DFT results

Compound & Space group & Case & Method & Result \\
\hline
TmCuSn & P63/mmc & electrons & DFT-HSE06 & Seebeck coefficient S at T = 600 K and doping concentration 1e+18 cm⁻³ -4 μV/K; Seebeck coefficient S at T = 600 K and doping concentration 1e+19 cm⁻³ -4 μV/K; Seebeck coefficient S at T = 600 K and doping concentration 1e+20 cm⁻³ -4 μV/K; Seebeck coefficient S at T = 600 K and doping concentration 1e+21 cm⁻³ -4 μV/K \\
NaGe$_3$P$_3$ & Pmc2$_1$ & - & DFT-r2SCAN & highest polar longitudinal optical phonon frequency 400 1/cm \\